At the DFT (PBEsol) level, GeSi in Pmma, No. 51 shows a density ρ of 3.927 g cm⁻³, an average nearest-neighbor distance of 2.383 Å, a lattice parameter a of 3.919 Å, a unit-cell edge length b of 3.924 Å, a c-axis lattice parameter of 5.538 Å and a minimum pair distance r_min around Si sites of 2.366 Å.
According to DFT (PBE), MgZrO₃ (magnesium zirconium trioxide) in I4/mcm, No. 140 has a density ρ of 4.276 g cm⁻³, an average nearest-neighbor distance of 2.123 Å, a lattice parameter a of 5.626 Å, a c-axis lattice parameter of 8.024 Å and a Zr-site bond length averaged over the 6 nearest neighbours of 2.079 Å.
At the PBE+D3(BJ) level, MoS₂Se₂Ta in P3m1, No. 156 shows a density ρ of 7.158 g cm⁻³, an average nearest-neighbor distance of 2.476 Å, a lattice parameter a of 3.290 Å, a c-axis lattice parameter of 12.35 Å and a Ta-site bond length averaged over the 6 nearest neighbours of 2.516 Å.
According to DFT (PBEsol), FeLa₂P₂Se in P6̄m2, No. 187 has a density ρ of 4.413 g cm⁻³, an average nearest-neighbor distance of 2.559 Å, a lattice parameter a of 4.370 Å, a c-axis lattice parameter of 10.80 Å and a Fe-site bond length averaged over the 2 nearest neighbours of 2.173 Å.